BaMg<sub>2</sub>Zn<sub>2</sub> (C2/m) by DFT-r2SCAN → C11 34.9 GPa, C12 23.0 GPa, C13 15.6 GPa, C22 39.8 GPa, C23 22.2 GPa, C33 66.6 GPa
ZnInGaSeS<sub>3</sub> (P1) by DFT-HSE06 → calculated bandgap energy 2.8 eV